DFT results

According to PBE, ZrTiSi2 in Pmc21 (remark: doubtful: it includes the strain energy of another functional's geometry) has an energy of formation of -0.82 eV per atom.